Computed values

HSE06 predicts that Ge3Si11 (space group R3m) (+2.4% uniaxial strain along [1-100]) has a lowest optical phonon at the zone centre (negative if imaginary) of 55.80 cm⁻¹.
PBEsol predicts that brownmillerite Sr<sub>2</sub>In<sub>2</sub>O<sub>5</sub> (-2.4% biaxial strain in the (100) plane) has a lowest optical phonon at the zone centre (negative if imaginary) of 31.05 cm⁻¹.
PET-OMat-S (machine-learned potential) predicts that Li<sub>2</sub>MgThTe<sub>4</sub> (space group P2/m, no. 10) has a lowest optical phonon at the zone centre (negative if imaginary) of 40.61 cm⁻¹.
PBEsol gives TlGeP (space group P3m1, no. 156) a lowest optical phonon at the zone centre (negative if imaginary) of 31.31 cm⁻¹.
PET-OMat-S (machine-learned potential) gives In2SeCl4 (space group I4/mmm) a lowest optical phonon at the zone centre (negative if imaginary) of -27.14 cm⁻¹.
r2SCAN gives WGe5C6 (space group C222) (at 12 GPa) a lowest optical phonon at the zone centre (negative if imaginary) of 138.6 cm⁻¹.
r2SCAN predicts that WAl<sub>2</sub> (space group Cmcm, no. 63) has a lowest optical phonon at the zone centre (negative if imaginary) of 129.2 cm⁻¹.
GFN1-xTB (tight binding) gives SnSi<sub>5</sub>C<sub>6</sub> (space group Pmm2, no. 25) a lowest optical phonon at the zone centre (negative if imaginary) of 119.3 cm⁻¹.
PET-OMAD-S (machine-learned potential) gives ZrN (space group P-62m, no. 189) (+1.2% biaxial strain in the (0001) plane) a lowest optical phonon at the zone centre (negative if imaginary) of 157.1 cm⁻¹.
When SiO2 (amorphous, fused quartz) is measured, the thermal conductivity is 1.38 W/(m K) (300 K). When SiO2 (quartz, P3121) is measured, the thermal conductivity is 6.69 W/(m K) (single crystal, in the basal plane, 273 to 290 K) and the thermal conductivity is 11.6 W/(m K) (single crystal, along c, 273 K). r2SCAN predicts that β-cristobalite SiO<sub>2</sub> (space group I-42d, no. 122) has a lowest optical phonon at the zone centre (negative if imaginary) of 140.3 cm⁻¹, a mean lattice thermal conductivity at 300 K of 11.35 W/(m K), a lattice thermal conductivity across the c axis at 300 K of 11.62 W/(m K), a lattice thermal conductivity along the c axis at 300 K of 10.82 W/(m K) and a mean lattice thermal conductivity at 300 K with a single isotope of each element of 11.37 W/(m K).
MACE-MPA-0 (machine-learned potential) predicts that LaLuS<sub>3</sub> (space group Pnma, no. 62) has a lowest optical phonon at the zone centre (negative if imaginary) of 28.09 cm⁻¹.
AM05 predicts that Ca<sub>2</sub>P<sub>2</sub>O<sub>7</sub> (space group C2/m, no. 12) has a lowest optical phonon at the zone centre (negative if imaginary) of 43.21 cm⁻¹.
PBEsol predicts that CdGa<sub>4</sub>P<sub>4</sub>Se (space group R3m, no. 160) (+5.4% shear strain between [1-100] and [11-20]) has a lowest optical phonon at the zone centre (negative if imaginary) of 34.76 cm⁻¹.
PET-MAD-S 1.6 (machine-learned potential) predicts that Ta<sub>3</sub>Ge<sub>4</sub>Si<sub>2</sub> (space group C222, no. 21) has a lowest optical phonon at the zone centre (negative if imaginary) of 112.8 cm⁻¹.
LDA gives trigonal BaSi2 (space group P-3m1) a lowest optical phonon at the zone centre (negative if imaginary) of 147.1 cm⁻¹.
PET-OMat-S (machine-learned potential) predicts that MgHg<sub>2</sub>STe<sub>2</sub> (space group P3m1, no. 156) has a lowest optical phonon at the zone centre (negative if imaginary) of 18.59 cm⁻¹.